crystal  case  method  remark  ¹⁷O QCC (C_Q) [MHz]
amorphous-phase InGaZnO4  O atom (bonded to 1 In, 1 Ga and 2 Zn; 2.53 Å from the defect) at interstitial H (charge -1; as H on metal; nearest metals Zn at 1.7 Å, In at 1.9 Å, Zn at 2.4 Å, In at 3.1 Å and Ga at 3.5 Å)  HSE06 on r2SCAN geometries  such values missed their lab check; a learned potential made the glass; usually not the lowest form at this charge  3.18